Computed values

We ran r2SCAN meta-GGA on ZnO (zinc oxide) and found that its E_form is -1.6 eV per atom. Experimentally, it has a formation enthalpy of -83.17 kcal/mol (powder, 298 K, inactive, BET 0.5 m2/g).